Simulation summary

Q: What does DFT-PBEsol give for Co substituting for Ru (site 3 of 4) in Ba2Ru7O18 (P-1) (1 in 7)?
A: The density of states within about 0.4 eV of the Fermi level is 0.650 states/eV per atom, the spin polarisation near the Fermi level is -1.02 %, the net spin moment of the cell is 1.145 μB and the largest spin moment on one atom is 0.327 μB.

Task: estimate the DFT-HSE06 result for the (100) face of tetragonal Y2Pt2In intermetallic (P4/mbm) (7.7 Å thin film) (remark: doubtful).
Answer: density of states within about 0.2 eV of the Fermi level 0.541 states/eV per atom

Q: What does DFT-r2SCAN give for monoclinic Lu4Sc2Zn5Si (lutetium scandium zinc silicide) (Cm)?
A: The density of states within about 0.4 eV of the Fermi level is 0.589 states/eV per atom and the energy of mixing from Sc6Zn5Si and Lu6Zn5Si in the Cmmm structure is 7.254 meV/atom.

Q: What does DFT-HSE06 give for orthorhombic Mo3CoNi2Si3 (molybdenum cobalt nickel silicide) (Imm2)?
A: The density of states within about 0.2 eV of the Fermi level is 0.439 states/eV per atom.